Relaxed structures from a DFT study of CH3O adsorbed on Rh(111) precovered with 1.9 acac per nm²

They can include metastable forms and reference structures, such as a clean host or a free molecule. Learned potentials proposed many of the starting structures, and made any amorphous part.

A slab (C16H24O7Rh100), relaxed in rev-vdW-DF2 with the first 50 atoms held:
147
Lattice="13.4753 0 0 -6.7377 11.67 0 0 0 25" pbc="T T F"
Rh 0 1.556 6
Rh 2.695 1.556 6
Rh 5.39 1.556 6
Rh 8.085 1.556 6
Rh 10.78 1.556 6
Rh -1.347 3.89 6
Rh 1.348 3.89 6
Rh 4.043 3.89 6
Rh 6.738 3.89 6
Rh 9.433 3.89 6
Rh -2.695 6.224 6
Rh 0 6.224 6
Rh 2.695 6.224 6
Rh 5.39 6.224 6
Rh 8.085 6.224 6
Rh -4.043 8.558 6
Rh -1.347 8.558 6
Rh 1.348 8.558 6
Rh 4.043 8.558 6
Rh 6.738 8.558 6
Rh -5.39 10.892 6
Rh -2.695 10.892 6
Rh 0 10.892 6
Rh 2.695 10.892 6
Rh 5.39 10.892 6
Rh 1.348 0.778 8.2
Rh 4.043 0.778 8.2
Rh 6.738 0.778 8.2
Rh 9.433 0.778 8.2
Rh 12.128 0.778 8.2
Rh 0 3.112 8.2
Rh 2.695 3.112 8.2
Rh 5.39 3.112 8.2
Rh 8.085 3.112 8.2
Rh 10.78 3.112 8.2
Rh -1.347 5.446 8.2
Rh 1.348 5.446 8.2
Rh 4.043 5.446 8.2
Rh 6.738 5.446 8.2
Rh 9.433 5.446 8.2
Rh -2.695 7.78 8.2
Rh 0 7.78 8.2
Rh 2.695 7.78 8.2
Rh 5.39 7.78 8.2
Rh 8.085 7.78 8.2
Rh -4.043 10.114 8.2
Rh -1.347 10.114 8.2
Rh 1.348 10.114 8.2
Rh 4.043 10.114 8.2
Rh 6.738 10.114 8.2
Rh 2.688 0.004 10.343
Rh 4.041 2.339 10.347
Rh 9.434 2.333 10.338
Rh -2.69 4.669 10.349
Rh -1.339 7 10.345
Rh -2.686 9.34 10.344
Rh 5.387 9.33 10.345
Rh 8.086 9.327 10.344
Rh 4.042 11.665 10.349
Rh -1.325 2.316 10.364
Rh 1.339 2.339 10.377
Rh 6.735 2.338 10.351
Rh 0.01 4.664 10.357
Rh 2.691 4.664 10.427
Rh 5.39 4.675 10.356
Rh 8.091 4.697 10.366
Rh 1.345 7.009 10.427
Rh 4.05 7 10.425
Rh 6.738 6.991 10.375
Rh 0.011 9.34 10.374
Rh 2.689 9.33 10.358
Rh 1.321 11.66 10.363
Rh 5.382 0.019 10.461
Rh -4.023 7 10.461
Rh 6.724 11.655 10.46
Rh 2.677 1.554 12.492
Rh 8.11 1.565 12.499
Rh 10.761 1.577 12.501
Rh -1.378 3.868 12.538
Rh 6.77 3.879 12.538
Rh 9.425 3.863 12.499
Rh 2.693 6.223 12.533
Rh -0.001 6.28 12.548
Rh 4.091 8.533 12.543
Rh 6.744 8.548 12.494
Rh -1.346 8.573 12.492
Rh 2.689 10.932 12.54
Rh -0.036 1.539 12.604
Rh 5.371 1.591 12.606
Rh 3.992 3.861 12.55
Rh -2.657 6.224 12.602
Rh 8.115 6.206 12.601
Rh -4.032 8.545 12.554
Rh -5.413 10.893 12.554
Rh -2.689 10.91 12.554
Rh 0.003 10.93 12.596
Rh 5.366 10.856 12.602
Rh 1.311 3.89 12.727
Rh 5.404 6.193 12.73
Rh 1.364 8.589 12.726
O -4.049 10.118 14.018
O 4.949 2.982 14.261
O -1.241 5.894 14.26
O 4.371 9.795 14.264
C 6.031 3.827 14.489
C -1.049 4.535 14.489
C 3.098 10.31 14.49
O 0.196 1.822 14.627
O 7.758 6.263 14.625
O 0.125 10.594 14.621
C 0.405 4.227 14.666
C 5.571 5.241 14.665
C 2.101 9.207 14.664
C 0.915 2.9 14.861
C 6.465 6.347 14.859
C 0.697 9.432 14.858
H 0.983 5.034 15.138
H 4.583 5.338 15.138
H 2.508 8.302 15.137
H 10.569 0.535 15.221
H 7.305 2.245 15.219
H 10.419 4.222 15.218
H 2.783 1.886 15.256
H -1.118 8.326 15.253
H 6.409 8.471 15.252
C -4.055 10.119 15.447
C 7.012 3.269 15.498
C -2.023 3.963 15.496
C 3.09 11.439 15.499
H 8.831 0.226 15.56
H 11.554 2.872 15.557
H 7.906 3.904 15.56
C 2.154 2.68 15.69
C 6.036 7.53 15.688
C -0.115 8.472 15.687
H 2.76 3.589 15.784
H 0.366 7.491 15.782
H 4.946 7.601 15.782
H -4.745 9.339 15.805
H -3.036 9.912 15.811
H -4.388 11.106 15.805
H 6.528 3.232 16.493
H -1.813 4.4 16.491
H 3.362 11.037 16.493
H 1.835 2.348 16.694
H 6.483 7.421 16.692
H -0.244 8.914 16.691

A slab (C16H24O7Rh100), relaxed in rev-vdW-DF2 with the first 50 atoms held:
147
Lattice="13.4753 0 0 -6.7377 11.67 0 0 0 25" pbc="T T F"
Rh 0 1.556 6
Rh 2.695 1.556 6
Rh 5.39 1.556 6
Rh 8.085 1.556 6
Rh 10.78 1.556 6
Rh -1.347 3.89 6
Rh 1.348 3.89 6
Rh 4.043 3.89 6
Rh 6.738 3.89 6
Rh 9.433 3.89 6
Rh -2.695 6.224 6
Rh 0 6.224 6
Rh 2.695 6.224 6
Rh 5.39 6.224 6
Rh 8.085 6.224 6
Rh -4.043 8.558 6
Rh -1.347 8.558 6
Rh 1.348 8.558 6
Rh 4.043 8.558 6
Rh 6.738 8.558 6
Rh -5.39 10.892 6
Rh -2.695 10.892 6
Rh 0 10.892 6
Rh 2.695 10.892 6
Rh 5.39 10.892 6
Rh 1.348 0.778 8.2
Rh 4.043 0.778 8.2
Rh 6.738 0.778 8.2
Rh 9.433 0.778 8.2
Rh 12.128 0.778 8.2
Rh 0 3.112 8.2
Rh 2.695 3.112 8.2
Rh 5.39 3.112 8.2
Rh 8.085 3.112 8.2
Rh 10.78 3.112 8.2
Rh -1.347 5.446 8.2
Rh 1.348 5.446 8.2
Rh 4.043 5.446 8.2
Rh 6.738 5.446 8.2
Rh 9.433 5.446 8.2
Rh -2.695 7.78 8.2
Rh 0 7.78 8.2
Rh 2.695 7.78 8.2
Rh 5.39 7.78 8.2
Rh 8.085 7.78 8.2
Rh -4.043 10.114 8.2
Rh -1.347 10.114 8.2
Rh 1.348 10.114 8.2
Rh 4.043 10.114 8.2
Rh 6.738 10.114 8.2
Rh 8.092 0.007 10.341
Rh 1.353 2.331 10.341
Rh 2.698 4.661 10.347
Rh 4.046 7.004 10.347
Rh -2.697 9.331 10.343
Rh 5.406 0.007 10.41
Rh -1.331 2.322 10.387
Rh 4.036 2.301 10.4
Rh 6.731 2.341 10.369
Rh 9.442 2.333 10.353
Rh 8.081 4.65 10.419
Rh -2.693 4.667 10.355
Rh 0.002 4.688 10.368
Rh 5.394 4.659 10.353
Rh -1.346 6.992 10.368
Rh 1.362 6.984 10.42
Rh 6.731 6.995 10.413
Rh 9.443 6.981 10.383
Rh 0 9.341 10.355
Rh 5.394 9.347 10.374
Rh 8.068 9.314 10.361
Rh 2.703 9.353 10.357
Rh -4.042 11.66 10.35
Rh 6.734 11.661 10.36
Rh 10.79 0.008 10.49
Rh 0.019 1.612 12.532
Rh 8.07 1.573 12.482
Rh -1.329 3.915 12.543
Rh 1.342 3.919 12.495
Rh 4.015 3.89 12.531
Rh 8.089 6.217 12.52
Rh 5.38 6.289 12.542
Rh 1.346 8.546 12.493
Rh -4.029 8.565 12.511
Rh -1.36 8.582 12.5
Rh 4.017 8.592 12.5
Rh -5.361 10.871 12.541
Rh -2.687 10.868 12.51
Rh 2.657 1.56 12.582
Rh 5.346 1.551 12.592
Rh 10.777 1.596 12.606
Rh 9.387 3.87 12.552
Rh 0.011 6.233 12.605
Rh 2.727 6.238 12.605
Rh 6.766 8.56 12.586
Rh 0.011 10.9 12.571
Rh 2.655 10.904 12.615
Rh 6.702 3.897 12.718
Rh -2.695 6.236 12.708
Rh 5.403 10.897 12.717
O 1.252 11.036 14.243
O 1.212 1.24 14.265
O 10.354 3.026 14.279
O 4.154 5.921 14.259
C -2.073 3.911 14.506
C 4.338 4.559 14.486
C -5.705 11.55 14.49
O 5.544 1.837 14.612
C -2.575 5.313 14.647
O -0.409 6.387 14.618
O 6.581 8.819 14.61
C 5.79 4.237 14.66
C 6.321 11.216 14.66
C -1.713 6.449 14.819
C 5.836 9.879 14.844
C 6.28 2.902 14.857
H 1.138 9.071 15.009
H 12.457 0.335 15.131
H 6.374 5.041 15.129
H 9.903 5.394 15.101
H 2.321 4.258 15.193
H -1.8 8.576 15.183
H 4.017 8.786 15.233
H -3.692 11.258 15.22
H 8.089 1.81 15.296
H -0.67 2.457 15.304
C 1.052 10.133 15.326
H 3.432 2.892 15.525
C 3.35 3.985 15.478
C -4.723 10.986 15.496
C -1.086 3.44 15.553
H -0.259 4.157 15.641
C -2.194 7.64 15.613
H -3.29 7.695 15.646
C 4.587 9.634 15.647
H -4.814 9.894 15.552
C 7.51 2.659 15.691
H 8.156 3.543 15.75
H 0.045 10.298 15.743
H 3.951 10.528 15.684
H 1.803 10.334 16.107
H -1.607 3.374 16.527
H 3.554 4.41 16.479
H -4.94 11.416 16.492
H -1.803 7.552 16.642
H 7.175 2.387 16.709
H 4.885 9.357 16.674

A slab (C16H24O7Rh100), relaxed in rev-vdW-DF2 with the first 50 atoms held:
147
Lattice="13.4753 0 0 -6.7377 11.67 0 0 0 25" pbc="T T F"
Rh 0 1.556 6
Rh 2.695 1.556 6
Rh 5.39 1.556 6
Rh 8.085 1.556 6
Rh 10.78 1.556 6
Rh -1.347 3.89 6
Rh 1.348 3.89 6
Rh 4.043 3.89 6
Rh 6.738 3.89 6
Rh 9.433 3.89 6
Rh -2.695 6.224 6
Rh 0 6.224 6
Rh 2.695 6.224 6
Rh 5.39 6.224 6
Rh 8.085 6.224 6
Rh -4.043 8.558 6
Rh -1.347 8.558 6
Rh 1.348 8.558 6
Rh 4.043 8.558 6
Rh 6.738 8.558 6
Rh -5.39 10.892 6
Rh -2.695 10.892 6
Rh 0 10.892 6
Rh 2.695 10.892 6
Rh 5.39 10.892 6
Rh 1.348 0.778 8.2
Rh 4.043 0.778 8.2
Rh 6.738 0.778 8.2
Rh 9.433 0.778 8.2
Rh 12.128 0.778 8.2
Rh 0 3.112 8.2
Rh 2.695 3.112 8.2
Rh 5.39 3.112 8.2
Rh 8.085 3.112 8.2
Rh 10.78 3.112 8.2
Rh -1.347 5.446 8.2
Rh 1.348 5.446 8.2
Rh 4.043 5.446 8.2
Rh 6.738 5.446 8.2
Rh 9.433 5.446 8.2
Rh -2.695 7.78 8.2
Rh 0 7.78 8.2
Rh 2.695 7.78 8.2
Rh 5.39 7.78 8.2
Rh 8.085 7.78 8.2
Rh -4.043 10.114 8.2
Rh -1.347 10.114 8.2
Rh 1.348 10.114 8.2
Rh 4.043 10.114 8.2
Rh 6.738 10.114 8.2
Rh 2.703 0.007 10.346
Rh 9.44 2.336 10.34
Rh -2.694 4.671 10.349
Rh -1.345 7.004 10.347
Rh -2.688 9.345 10.346
Rh 5.387 9.33 10.341
Rh 8.087 9.33 10.34
Rh 4.043 11.663 10.347
Rh 0.019 0.006 10.416
Rh 1.342 2.34 10.373
Rh 4.054 2.333 10.353
Rh 6.756 2.326 10.389
Rh 12.124 2.303 10.403
Rh 2.691 4.648 10.42
Rh 0.003 4.659 10.354
Rh 5.393 4.667 10.355
Rh 8.091 4.698 10.373
Rh 1.341 6.995 10.413
Rh 4.051 6.98 10.383
Rh 6.737 6.992 10.368
Rh 0.005 9.348 10.372
Rh 2.676 9.316 10.36
Rh 1.345 11.664 10.358
Rh 5.4 0.011 10.482
Rh -4.029 7.006 10.465
Rh 2.68 1.556 12.496
Rh 8.108 1.615 12.531
Rh -1.376 3.891 12.535
Rh 6.756 3.915 12.543
Rh 9.428 3.92 12.496
Rh 2.695 6.215 12.52
Rh -0.008 6.285 12.543
Rh -1.355 8.586 12.495
Rh 4.05 8.566 12.509
Rh 6.7 8.572 12.495
Rh -5.418 10.901 12.546
Rh 2.725 10.873 12.541
Rh 5.389 10.871 12.508
Rh -0.035 1.544 12.596
Rh 5.384 1.588 12.609
Rh 10.741 1.564 12.581
Rh 3.994 3.86 12.552
Rh -2.663 6.244 12.607
Rh 8.089 6.237 12.618
Rh -4.051 8.56 12.554
Rh 1.377 8.562 12.586
Rh -2.685 10.916 12.57
Rh 1.312 3.893 12.724
Rh 5.378 6.226 12.708
Rh 0.023 10.904 12.718
O -4.128 10.103 14.037
O 9.3 1.245 14.267
O 4.974 3.004 14.278
O -1.238 5.925 14.263
C 6.014 3.901 14.504
C -1.053 4.563 14.489
C 2.382 11.554 14.491
O 0.176 1.842 14.616
C 5.488 5.293 14.642
O 7.628 6.426 14.62
O 1.19 8.827 14.61
C 0.399 4.247 14.664
C 0.931 11.224 14.662
C 0.905 2.917 14.848
C 6.319 6.452 14.811
C 0.442 9.888 14.835
H 7.068 0.344 15.133
H 0.981 5.056 15.127
H 4.486 5.354 15.09
H 2.764 1.887 15.231
H 10.406 4.25 15.195
H 6.131 8.577 15.16
H -1.373 8.785 15.194
H 4.394 11.26 15.222
H 7.445 2.474 15.305
C -4.378 10.048 15.441
H 11.526 2.892 15.53
C -2.039 3.985 15.481
C 3.362 10.99 15.498
C 7.006 3.448 15.553
H 7.817 4.183 15.644
C 5.797 7.625 15.606
H -5.362 9.59 15.619
C -0.818 9.638 15.622
H 3.27 9.897 15.554
C 2.144 2.685 15.672
H 4.699 7.628 15.657
H -1.462 10.526 15.652
H 2.759 3.588 15.769
H -4.368 11.071 15.85
H -3.603 9.436 15.927
H 6.484 3.371 16.526
H -1.837 4.412 16.482
H 3.145 11.421 16.494
H 6.207 7.566 16.63
H 1.826 2.35 16.675
H -0.534 9.358 16.652

A slab (C16H24O7Rh100), relaxed in rev-vdW-DF2 with the first 50 atoms held:
147
Lattice="13.4753 0 0 -6.7377 11.67 0 0 0 25" pbc="T T F"
Rh 0 1.556 6
Rh 2.695 1.556 6
Rh 5.39 1.556 6
Rh 8.085 1.556 6
Rh 10.78 1.556 6
Rh -1.347 3.89 6
Rh 1.348 3.89 6
Rh 4.043 3.89 6
Rh 6.738 3.89 6
Rh 9.433 3.89 6
Rh -2.695 6.224 6
Rh 0 6.224 6
Rh 2.695 6.224 6
Rh 5.39 6.224 6
Rh 8.085 6.224 6
Rh -4.043 8.558 6
Rh -1.347 8.558 6
Rh 1.348 8.558 6
Rh 4.043 8.558 6
Rh 6.738 8.558 6
Rh -5.39 10.892 6
Rh -2.695 10.892 6
Rh 0 10.892 6
Rh 2.695 10.892 6
Rh 5.39 10.892 6
Rh 1.348 0.778 8.2
Rh 4.043 0.778 8.2
Rh 6.738 0.778 8.2
Rh 9.433 0.778 8.2
Rh 12.128 0.778 8.2
Rh 0 3.112 8.2
Rh 2.695 3.112 8.2
Rh 5.39 3.112 8.2
Rh 8.085 3.112 8.2
Rh 10.78 3.112 8.2
Rh -1.347 5.446 8.2
Rh 1.348 5.446 8.2
Rh 4.043 5.446 8.2
Rh 6.738 5.446 8.2
Rh 9.433 5.446 8.2
Rh -2.695 7.78 8.2
Rh 0 7.78 8.2
Rh 2.695 7.78 8.2
Rh 5.39 7.78 8.2
Rh 8.085 7.78 8.2
Rh -4.043 10.114 8.2
Rh -1.347 10.114 8.2
Rh 1.348 10.114 8.2
Rh 4.043 10.114 8.2
Rh 6.738 10.114 8.2
Rh 5.397 0.011 10.346
Rh -1.341 2.324 10.341
Rh 0.005 4.657 10.348
Rh 8.087 4.666 10.349
Rh -4.032 6.999 10.349
Rh 1.352 7.001 10.346
Rh 2.716 0.006 10.412
Rh 1.343 2.301 10.4
Rh 4.04 2.341 10.374
Rh 9.445 2.331 10.397
Rh 6.745 2.353 10.384
Rh 5.388 4.65 10.421
Rh 2.701 4.658 10.356
Rh 10.777 4.665 10.35
Rh -1.328 6.981 10.407
Rh 4.033 6.995 10.408
Rh 6.741 6.982 10.368
Rh -5.371 9.327 10.366
Rh -2.71 9.335 10.392
Rh -0.001 9.347 10.355
Rh 2.697 9.343 10.373
Rh 5.378 9.319 10.356
Rh 1.351 11.653 10.44
Rh 4.037 11.664 10.359
Rh 6.744 11.656 10.353
Rh 5.408 1.595 12.502
Rh 8.091 1.553 12.523
Rh 10.787 1.627 12.547
Rh -1.357 3.916 12.491
Rh 1.327 3.891 12.529
Rh -2.642 6.227 12.534
Rh 5.38 6.227 12.516
Rh 2.687 6.29 12.541
Rh -1.341 8.537 12.497
Rh 1.32 8.592 12.501
Rh 6.723 8.589 12.491
Rh -5.385 10.885 12.511
Rh 5.409 10.887 12.539
Rh -0.04 1.563 12.581
Rh 2.656 1.555 12.591
Rh 6.76 3.911 12.628
Rh 9.417 3.89 12.591
Rh 0.029 6.234 12.617
Rh 8.072 6.29 12.583
Rh -4.066 8.564 12.62
Rh 4.064 8.566 12.581
Rh -2.673 10.915 12.569
Rh -0.031 10.908 12.611
Rh 4.02 3.894 12.715
Rh 2.707 10.896 12.73
O -1.445 11.023 14.242
O 11.993 1.264 14.266
O 1.477 5.913 14.262
C 9.166 5.667 14.387
C 1.661 4.552 14.487
C 5.086 11.571 14.491
O 2.834 1.829 14.611
O 7.442 3.959 14.583
C 8.744 4.267 14.637
H -3.215 5.846 14.554
C 8.391 6.897 14.649
O -4.427 8.056 14.588
O 3.905 8.832 14.608
C 3.112 4.222 14.661
C 3.639 11.228 14.664
C 3.156 9.89 14.845
C 3.582 2.881 14.869
H -1.432 9.035 14.95
H 9.778 0.347 15.138
H 3.703 5.019 15.133
H -0.354 4.245 15.192
H 6.462 7.662 15.231
H 1.348 8.783 15.243
H -6.367 11.276 15.202
H 5.346 1.738 15.329
C -1.637 10.073 15.289
H 9.294 2.401 15.55
H 0.76 2.886 15.535
H 10.62 3.598 15.522
C 0.675 3.979 15.482
C 6.077 11.017 15.491
C 9.536 3.468 15.647
H 6.688 5.913 15.556
C 7.182 6.892 15.551
H 5.985 9.926 15.568
H -2.68 10.122 15.639
C 4.801 2.616 15.709
C 1.912 9.637 15.655
H 1.268 10.524 15.695
H 5.479 3.475 15.754
H -0.953 10.318 16.12
H 0.878 4.409 16.481
H 5.875 11.464 16.483
H 7.513 7.143 16.575
H 4.453 2.37 16.729
H 9.251 3.796 16.664
H 2.219 9.363 16.681
